Calculated properties

We ran HSE06 on a F–Nb defect pair (Fᵢ–Nb_Hf) in monoclinic HfO₂ [P2₁/c] (charge -2, spin 1, about C1 symmetry, nucleus: O with 2 Hf at 2.00 to 2.01 Å and 1 Nb at 2.09 Å, 2.09 Å from the atom with the most spin) (remark: the sign means little, as η is near 1) and found that its quadrupolar coupling constant χ of oxygen-17 is 1.79 MHz and its nuclear quadrupole coupling asymmetry η is 0.94.
We ran r2SCAN on HSE06 geometries on Mg on Al's site next to Si on Al's site in θ-Al2O3 [C2/m] (charge +1, spin 1/2, on the Al site with 4 O at a mean 1.77 Å and the Al site with 6 O at a mean 1.93 Å, about C1 symmetry, nucleus: O with 2 Al at 1.83 to 1.96 Å and 1 Mg at 2.12 Å, with the most spin) (remark: HSE06, which gave the structure, may spread the hole too far) and found that its quadrupolar coupling constant χ of oxygen-17 is -9.33 MHz and its site spin magnetisation (Voronoi-cell integration) is 0.585 electrons.